Calculated properties

bare Co(0001), Cl atom (in Cl4W; bonded to W, and to Co of the surface; one of 2 alike) of reacted WCl6 (split into Cl4W (on Co) and 2 × Cl (on Co)), coverage 1.19 per nm² by r2SCAN+rVV10 (remark: other products may be lower) -> d_Cl-W 2.34 Å, Cl–Co bond length to the surface 2.57 Å, vertical offset Δz from the highest non-H atom of the pre-adsorption surface 2.6 Å
bare Al(111), Cl atom (in Cl4W; bonded to W; one of 2 alike) of the adsorbed product of the step WCl5 → WCl4* + Cl*, coverage 0.91 per nm² by r2SCAN+rVV10 (remark: the product may have lower forms) -> d_Cl-W 2.37 Å, vertical offset Δz from the highest non-H atom of the pre-adsorption surface 2.8 Å